Task: estimate the PBEsol result for a vanadium substitutional on Co in Heusler Co2GaMn (1 out of 16) (remark: doubtful).
Answer: density of states within about 0.4 eV of the Fermi energy 0.761 states/eV per atom, spin polarisation in the vicinity of the Fermi level 45.20 %, cell spin magnetic moment 29.08 Bohr magnetons and largest atomic spin magnetic moment 2.646 Bohr magnetons

Q: What does AM05 give for O3VZn (No. 62)?
A: The density of states within about 0.4 eV of the Fermi energy is 0.443 states/eV per atom, the spin polarisation in the vicinity of the Fermi level is 83.99 % and the largest atomic spin magnetic moment is 0.991 Bohr magnetons.

Q: What does r2SCAN give for a neutral V_As center (site 2 of 5) in As5Ga4In2P (No. 8) (supercell of 36 atoms) (remark: doubtful)?
A: The cell spin magnetic moment is 0.111 Bohr magnetons and the largest atomic spin magnetic moment is 0.014 Bohr magnetons.

Q: What does vdW-DF3-opt1 give for the B2Ta2W(1 0 0) surface (No. 127) (9.1 Å thin film)?
A: The WF is 4.47 eV.

Task: estimate the HSE06 result for a Nb_Hf center (site 1 of 3) in C2HfTa (No. 156) (1 out of 9).
Answer: density of states within about 0.4 eV of the Fermi energy 0.204 states/eV per atom

Task: estimate the HSE06 result for the AlAsSeZn(11-20) surface (No. 160) (4.0 Å thin film).
Answer: theoretical energy band gap 3.36 eV

Q: What does PBEsol give for the (11-20) surface of PtPd5 (P-6m2) (4.1 Å film)?
A: The density of states within about 0.2 eV of the Fermi energy is 2.608 states/eV per atom.

Task: estimate the r2SCAN+SOC result for a neutral Ti-on-In antisite in Ti2WIn (P4/mmm) (32-atom cell).
Answer: density of states within about 0.4 eV of the Fermi energy 0.757 states/eV per atom

Q: What does r2SCAN+rVV10 give for a neutral V_Ga center in Ga2Mg2S5 (No. 164) (supercell of 36 atoms)?
A: The theoretical widest gap in the density of states around E_F is 0.651 eV and the theoretical energy separation between the highest filled and lowest empty states is 0.651 eV.

Task: estimate the r2SCAN+D3(BJ) result for CdSc6SiZn4 (No. 65).
Answer: density of states within about 0.4 eV of the Fermi energy 0.638 states/eV per atom and energy relative to the composition-weighted average of Sc6Zn5Si and Sc6Cd5Si in their Cmmm forms 10.24 meV atom⁻¹

Q: What does PBEsol give for a neutral Ti_Al center in D019 titanium trialuminide (48-atom simulation cell, Ti-rich chemical potentials)?
A: The defect formation enthalpy ΔH_f is -0.58 eV.

Q: What does PBEsol give for a neutral V_Ge center in GeInPd5 (No. 123) (supercell of 28 atoms)?
A: The density of states within about 0.4 eV of the Fermi energy is 0.560 states/eV per atom.

Task: estimate the vdW-DF2 result for an As_Se center in CuGdOSe (No. 129) (1 out of 8) (remark: doubtful).
Answer: cell spin magnetic moment 55.67 Bohr magnetons and largest atomic spin magnetic moment 6.732 Bohr magnetons

Task: estimate the MACE-MPA-0 (machine-learned potential) result for a neutral V_Pd center (site 1 of 3) in Al3La2Pd4Si (No. 115) (30-atom simulation cell, with respect to the elemental phases).
Answer: defect formation enthalpy ΔH_f 2.04 eV

Q: What does PBEsol give for a Ga_Cd center in CdCs2S2 (No. 72) (1 out of 6) (remark: doubtful: the moment doesn't fit the electron count, so bands are partly filled on this k-mesh)?
A: The cell spin magnetic moment is 0.889 Bohr magnetons and the largest atomic spin magnetic moment is 0.189 Bohr magnetons.

Task: estimate the HSE06 result for a neutral V_La center in Al2CLaMn2 (No. 123) (supercell of 24 atoms) (remark: doubtful).
Answer: cell spin magnetic moment 21.34 Bohr magnetons

Task: estimate the r2SCAN+D3(BJ)+SOC result for a Li_Au center in L10 AuCu (1 out of 16) (remark: doubtful: it includes the strain energy of another functional's geometry).
Answer: substitution energy E_sub -0.43 eV

Q: What does PBEsol give for the (110) surface of Ti4AlSb (C2/m) (13.6 Å film)?
A: The WF is 3.06 eV.

Q: What does HSE06 give for Ge3Nb2Si3W (No. 5)?
A: The bulk modulus is 191 GPa.

Q: What does HSE06 give for the Co2Pt(1 0 0) surface (No. 12) (11.6 Å thin film)?
A: The WF is 4.43 eV.

Task: estimate the rVV10 result for BrSbTe (No. 156).
Answer: direction-averaged hole mass m_h (harmonic mean) 0.469 m0

Q: What does PBEsol give for Cd4Se2Te3Zn (No. 160)?
A: The ΔE_f is -0.44 eV per atom.

Task: estimate the SOGGA11 result for Ga substituting for Co in ScCo4Al (F-43m) (1 in 16) (remark: doubtful).
Answer: cell spin magnetic moment 10.03 Bohr magnetons

Task: estimate the r2SCAN result for a neutral Sr_In center in Bi2InSr (No. 123) (supercell of 32 atoms).
Answer: mean outward relaxation of the nearest neighbours around the defect 0.040 Å and greatest distance moved by any host atom 0.181 Å

Q: What does r2SCAN+D3(BJ) give for a P_Te center in PtTe (No. 166) (1 out of 26)?
A: The density of states within about 0.4 eV of the Fermi energy is 0.418 states/eV per atom.

Q: What does HSE06 give for the NiRh(1 0 0) surface (No. 141) (9.0 Å thin film) (remark: doubtful: the cells may be in different spin or electronic states, so their differences needn't come from the stated change)?
A: The WF is 5.06 eV.

Task: estimate the r2SCAN result for the Sc2Te(1 0 0) surface (No. 12) (15.0 Å thin film).
Answer: density of states within about 0.2 eV of the Fermi energy 0.918 states/eV per atom

Q: What does SevenNet-0 (machine-learned potential) give for the β-silver gallate(1 0 0) surface (5.5 Å thin film)?
A: The surface formation energy is 0.66 J m-2.

Task: estimate the PBEsol result for a Te_Se center (site 1 of 2) in AuBiOSe (No. 4) (1 out of 8).
Answer: substitution energy E_sub 0.36 eV

Q: What does HSE06 give for a neutral Kr interstitial in NaZnP (P63/mmc) (24-atom cell, from the pure elements) (remark: doubtful: it includes the strain energy of another functional's geometry)?
A: The defect formation enthalpy ΔH_f is 3.12 eV.

Task: estimate the HSE06 result for Mg2Cd2ZnS5 (Imm2).
Answer: unit-cell edge length a 4.028 Å, lattice constant b 4.029 Å, length of lattice vector c 28.57 Å, ρ 3.575 g/cm³, mean nearest-neighbor separation 2.446 Å and separation of the closest pair of atoms 2.381 Å

Task: estimate the HSE06 result for PbRu2O6 (P-31m) (remark: doubtful: it includes the strain energy of another functional's geometry).
Answer: ΔE_f -0.80 eV per atom